{"formula": "rhombohedral HfSn2S3Se3", "sg": "R3", "case": "2D sheet, 2L", "xc": "LDA", "computed E_gap [eV]": 0.25}
{"formula": "rhombohedral Ta2CSb2", "sg": "R-3m", "xc": "HISS", "computed E_gap [eV]": 0.00}